silver indium diselenide (AgInSe$_2$) [R-3m, rhombohedral], shear strain of +2.4% between the [0001] and [11-20] directions / r²SCAN / N(E) within ~0.2 eV of E$_F$ 0.146 states/eV per atom / E$_{strained}$ − E$_{unstrained}$ -0.459 meV/atom / σ$_{shear}$ -0.009 GPa